Within r2SCAN with HSE06 band edges, Mo on Al's site in Ga3AlP4 (P-43m) (an ordered alloy) (remark: less sure for a partly filled d or f shell) is found to have a donor level (0/+1) above E_v of 1.10 eV, a donor ionization energy (0/+1) of 1.19 eV, an acceptor ionization energy (-1/0) of 1.55 eV and an acceptor level (-1/0) below E_c of 0.74 eV.